Computed values

1. pyrite-type ZnSe<sub>2</sub>, (110) surface, 4.5 Å film: PBE CBM depth below vacuum 4.3 eV
2. WMoS<sub>3</sub>Se (space group Pm), 2D form, 1 layer: PBE+D3(BJ) (remark: doubtful) CBM depth below vacuum 4.2 eV
3. In<sub>2</sub>NP (space group P3m1), (11-20) surface, 3.8 Å film: PBEsol CBM depth below vacuum 3.8 eV
4. InAlTe3 (space group Cm), sheet, 1 layer: PBEsol+D3 CBM depth below vacuum 4.7 eV
5. alpha-cristobalite SiO2 (space group P43212), (100) surface, 5.1 Å film: LDA CBM depth below vacuum 3.4 eV; vs expt.: SiO2 (phase not stated): electron affinity 0.9 eV
6. In3AsSb2 (space group Imm2), (010) surface, 13.8 Å film: PBE CBM depth below vacuum 4.3 eV
7. CdZnSe<sub>2</sub> (space group P3m1), (11-20) surface, 8.2 Å film: PBE CBM depth below vacuum 4.0 eV
8. wurtzite AlN (space group P6<sub>3</sub>mc), (10-10) surface, 10.8 Å film: PBE CBM depth below vacuum 3.0 eV; vs expt.: AlN (P63mc): electron affinity 1.9 eV
9. SnCdSSe (space group R3m), 2D form, 2 layers: HSE06@PBE (remark: doubtful) CBM depth below vacuum 4.5 eV
10. B<sub>2</sub>NP, film, in (11-20) orientation,, about 7 Å thick (on the ordered crystal's own axes), with Sb for the outermost P: PBEsol CBM depth below vacuum 4.1 eV
11. Ge<sub>3</sub>Si (space group P6<sub>3</sub>mc), (10-10) surface, 6.9 Å film, hydrogen-capped: PBEsol CBM depth below vacuum 3.5 eV
12. HfS<sub>2</sub>, 2D form: HSE06 CBM depth below vacuum 4.8 eV
13. Cd3S2Se (space group Imm2), (100) surface, 8.4 Å film: PBEsol CBM depth below vacuum 4.3 eV
14. Mg<sub>2</sub>SnS<sub>3</sub> (space group P-3m1), (10-10) surface, 6.6 Å film: HSE06@PBE CBM depth below vacuum 3.3 eV
15. HfO<sub>2</sub> (space group P4<sub>2</sub>/nmc), (100) surface, 3.5 Å film: HSE06@PBE CBM depth below vacuum 1.6 eV; vs expt.: HfO2 (phase not stated): electron affinity 2.7 eV
16. Pb<sub>5</sub>SnO<sub>6</sub> (space group Pm), 2D form, 1 layer: PBE0@PBE (remark: doubtful) CBM depth below vacuum 1.4 eV